Compound & Symmetry & Method & First-stage gravimetric S uptake capacity [%] \\
\hline
MoCoAs & Pnma & r2SCAN & 27.9 \\
Fe6CoGe & R3m & r2SCAN & 11.8 \\